InGa$_5$PSb$_5$ (P3m1, trigonal) / r²SCAN / calculated bandgap energy 0.00 eV
PtSSe (C2/m, monoclinic) / optPBE-vdW / calculated bandgap energy 0.70 eV
SrW2O6 (C2/m), -1.5% biaxial strain in the (001) plane / LDA / calculated bandgap energy 1.28 eV
Na2Cu2ZrS4 (C2/m) / GGA-PBEsol / calculated bandgap energy 0.00 eV
VRuCoPt (P-1, triclinic) / optPBE-vdW / calculated bandgap energy 0.00 eV
YGa$_2$ (Cmcm, orthorhombic), constrained to the ScGa$_2$ lattice / LDA / calculated bandgap energy 0.00 eV; vs expt.: unstrained YGa2 (C32, P6/mmm): band gap 0 eV (a metal, no gap)
SnSi$_7$C$_8$ (R3m, rhombohedral) / LC-ωPBE+SOC / calculated bandgap energy 6.17 eV
Mg$_2$ZnN$_2$ (I4/mmm, tetragonal), -3.6% biaxial strain parallel to (100) / r²SCAN / calculated bandgap energy 0.26 eV
MgAgInAl (Cm, monoclinic), constrained to the MgAgInGa lattice / r²SCAN / calculated bandgap energy 0.00 eV
NaIF$_2$ (P6$_3$/mmc, hexagonal) / HSE12 / calculated bandgap energy 2.24 eV
Li$_2$GeSe$_2$Te (Imm2, orthorhombic), +3% equibiaxial strain in (001), other strain components zero / GGA-PBEsol / calculated bandgap energy 0.89 eV
SiO2 (C2), +1.5% uniaxial strain along [100] / HSE / calculated bandgap energy 7.50 eV; vs expt.: unstrained SiO2 (phase not stated): band gap 9.0 eV (indirect)
Li6Au2IBr3 (C2) / LDA / calculated bandgap energy 2.26 eV
indium gallium aluminum nitride InGaAl2N4 (P-42m) / SOGGA11-X / calculated bandgap energy 5.06 eV
Rb$_2$LiScF$_6$ (Fm-3m, cubic), constrained to the Rb$_2$LiGaF$_6$ lattice / HSE12 / calculated bandgap energy 10.18 eV
Zr$_2$PdN (P6$_3$/mmc, hexagonal) / HSE / calculated bandgap energy 0.00 eV
germanium ditelluride (P2$_1$/c, monoclinic), constrained to the SiTe$_2$ lattice / HSE06+D3(BJ) / calculated bandgap energy 0.49 eV; vs expt.: GeTe2 (phase not stated): optical gap 0.84 eV (film, annealed at 80 °C, partly crystallised, Tauc plot)
CaHOF (R3m), +1.6% biaxial strain in the (0001) plane, other dimensions held / DD-r2SCANH / calculated bandgap energy 9.50 eV
vulcanite copper monotelluride (Pmmn, orthorhombic), +1.5% biaxial strain parallel to (001) / rVV10 / calculated bandgap energy 0.00 eV
LiCu3 (Pm-3m), +3.6% shear strain between [110] and [001] / rev-vdW-DF2 / calculated bandgap energy 0.00 eV
SnGeSe4 (C2), -3% uniaxial strain along [100], other dimensions held / HSE / calculated bandgap energy 2.42 eV
Cu$_2$CdSnSSe$_3$ (Cm, monoclinic), +3% axial strain along [010] at fixed cross-section / HISS / calculated bandgap energy 1.23 eV
RbTaF6 (Fm-3m), +3% uniaxial strain along [111], other dimensions held / HSE / calculated bandgap energy 8.79 eV
In$_3$Al$_3$GaSbAs$_6$ (Cm, monoclinic) / HSE / calculated bandgap energy 0.89 eV